| Crystal | Space group | Case | Method | Remark | Result | experiment |
|---|---|---|---|---|---|---|
| xenon (Xe) | Fm3̄m, no. 225 | - | mTASK | doubtful | hole effective mass (harmonic mean over directions) 2.725 m_e | - |
| WMo₂Se₄Te₂ | P3m1, no. 156 | uniaxial strain ε = +1.2% along [112̄0] | r²SCAN+D3(BJ) | - | hole effective mass (harmonic mean over directions) 0.848 m_e; strain-induced change in total energy 1.478 meV atom⁻¹; uniaxial stress σ (positive in tension) 1.802 GPa | - |
| HfSn₂SiO₈ | Pmmm, no. 47 | - | r²SCAN-L | - | hole effective mass (harmonic mean over directions) 2.141 m_e | - |
| ordered Mg₀.₅Hg₀.₅S | P3m1, no. 156 | - | LDA | - | hole effective mass (harmonic mean over directions) 0.297 m_e; Voigt–Reuss–Hill shear modulus 13.45 GPa; Young's modulus (Voigt–Reuss–Hill average) 37.70 GPa; elastic constant C11 83.08 GPa; elastic constant C12 58.19 GPa | - |
| Ba5SrTi4O14 | Amm2 | at 4.5 GPa | r2SCAN | doubtful | hole effective mass (harmonic mean over directions) 1.392 m_e | - |
| lanthanum lutetium oxide (LaLuO₃) | P3m1, no. 156 | - | AM05 | - | hole effective mass (harmonic mean over directions) 1.095 m_e | - |
| CSe2 | Pa-3 | at 6 GPa | rVV10 | - | hole effective mass (harmonic mean over directions) 0.595 m_e | - |
| W₂MoSe₆ | P6̄m2, no. 187 | under biaxial strain of +0.75% in the (0001) plane | rev-vdW-DF2 | - | hole effective mass (harmonic mean over directions) 0.950 m_e; strain-induced change in total energy 1.472 meV atom⁻¹; average of the two in-plane principal stresses (tension taken as positive) 1.561 GPa | - |
| krypton (Kr) | Fm3̄m, no. 225 | at 2 GPa | HSE06+D3 | doubtful | hole effective mass (harmonic mean over directions) 1.416 m_e | - |
| ruthenium tetroxide (RuO₄) | C2/c, no. 15 | - | TASK | doubtful | hole effective mass (harmonic mean over directions) 5.045 m_e | - |
| wurtzite gallium arsenide | - | under biaxial strain of +3% in the (112̄0) plane | r2SCAN | - | hole effective mass (harmonic mean over directions) 0.071 m_e; strain-induced change in total energy 19.42 meV atom⁻¹; average of the two in-plane principal stresses (tension taken as positive) 4.488 GPa | unstrained GaAs (F-43m): hole mass 0.48 m_e |
| CaGeSeO₆ | P312, no. 149 | - | PBEsol | doubtful | hole effective mass (harmonic mean over directions) 5.450 m_e | - |